RuCoNa2O4 (C2/m, No. 12) / PBE / density of states within about 0.2 eV of the Fermi level: 0.574 states/eV per atom / spin polarisation near the Fermi level: -73.05 % / largest spin moment on one atom: 2.576 μB
NbRu2N2 (R3m, No. 160), on the lattice of Hf2NbN2 / r2SCAN / density of states within about 0.2 eV of the Fermi level: 0.745 states/eV per atom
Fe2LaSbO6 (R32, No. 155) / PBE (remark: not the ground state; doubtful) / density of states within about 0.2 eV of the Fermi level: 0.588 states/eV per atom
Co2NiSi6 (P-3m1), -0.5% biaxial strain in the (0001) plane / r²SCAN+rVV10 / density of states within about 0.2 eV of the Fermi level: 0.204 states/eV per atom
CoPdPAs (Pmm2) / revTPSS / density of states within about 0.2 eV of the Fermi level: 0.517 states/eV per atom
Ni3PdGe2Si2 (Pm, No. 6), +1.6% biaxial strain in the (100) plane / PBEsol / density of states within about 0.2 eV of the Fermi level: 0.304 states/eV per atom / mean in-plane stress, positive in tension: 3.691 GPa
Cd2SSe (P4/mmm, No. 123) / PBEsol (remark: doubtful) / density of states within about 0.2 eV of the Fermi level: 0.115 states/eV per atom
Pt2GeSi (Pmn2_1, No. 31) / PBEsol / density of states within about 0.2 eV of the Fermi level: 0.235 states/eV per atom
Sn2NiCo3 (Amm2, No. 38) / TPSS / density of states within about 0.2 eV of the Fermi level: 1.071 states/eV per atom / spin polarisation near the Fermi level: -52.45 % / largest spin moment on one atom: 1.071 μB
RuGe (Pnma, No. 62) / PBEsol / density of states within about 0.2 eV of the Fermi level: 0.792 states/eV per atom
ThNi2P2 (P4/nmm), +0.75% biaxial strain in the (100) plane / r²SCAN+rVV10 / density of states within about 0.2 eV of the Fermi level: 0.418 states/eV per atom
V2NiPt3Si2 (Pm, No. 6) / PBEsol / density of states within about 0.2 eV of the Fermi level: 0.789 states/eV per atom / spin polarisation near the Fermi level: 6.68 % / largest spin moment on one atom: 0.674 μB
FeNi (C2/m, No. 12), -0.8% uniaxial strain along [001] / PBE / density of states within about 0.2 eV of the Fermi level: 0.865 states/eV per atom / mean Fermi velocity: 3.025 10⁵ m/s / spin polarisation near the Fermi level: -62.66 % / largest spin moment on one atom: 2.625 μB / energy relative to the unstrained cell: 0.578 meV/atom / uniaxial stress, positive in tension: -1.932 GPa [measured: unstrained Fe0.5Ni0.5 (alloy, Fm-3m): ordered moment = 2.54 μB (single crystal, for Fe, 300 K, disordered, neutron scattering)]
Nb5C2N3 (C2/m, No. 12) / PBEsol / density of states within about 0.2 eV of the Fermi level: 0.422 states/eV per atom
NbReS4 (P-6m2) / LDA / density of states within about 0.2 eV of the Fermi level: 0.711 states/eV per atom / largest spin moment on one atom: 0.001 μB
GaBNSb (R3m, No. 160), at 9 GPa / PBE / density of states within about 0.2 eV of the Fermi level: 0.114 states/eV per atom
ZrW2 (Fd-3m) / PBE / density of states within about 0.2 eV of the Fermi level: 0.468 states/eV per atom
CdSnN2 (R3m) / PBEsol / density of states within about 0.2 eV of the Fermi level: 0.165 states/eV per atom / mean Fermi velocity: 1.892 10⁵ m/s
beta-Sn-type InSb, -0.5% biaxial strain in the (001) plane / r2SCAN / density of states within about 0.2 eV of the Fermi level: 0.381 states/eV per atom / mean Fermi velocity: 12.56 10⁵ m/s / energy relative to the unstrained cell: 0.377 meV/atom / mean in-plane stress, positive in tension: -0.533 GPa
CsCl-type PtSc / LDA / density of states within about 0.2 eV of the Fermi level: 0.637 states/eV per atom / mean Fermi velocity: 6.881 10⁵ m/s / shear modulus (Hill average): 44.80 GPa / Young's modulus (Hill average): 123.1 GPa / elastic constant C11: 200.8 GPa / elastic constant C12: 144.7 GPa
CoP4 (Immm, No. 71), at 3 GPa / PW91 / density of states within about 0.2 eV of the Fermi level: 0.487 states/eV per atom
niggliite (SnPt) / r2SCAN / density of states within about 0.2 eV of the Fermi level: 0.351 states/eV per atom / mean Fermi velocity: 10.47 10⁵ m/s
HfTi2SrO6 (R32, No. 155) / PBEsol / density of states within about 0.2 eV of the Fermi level: 0.443 states/eV per atom / spin polarisation near the Fermi level: 30.07 % / largest spin moment on one atom: 0.457 μB
AgNi2Al3 (P2/m) / r2SCAN / density of states within about 0.2 eV of the Fermi level: 0.297 states/eV per atom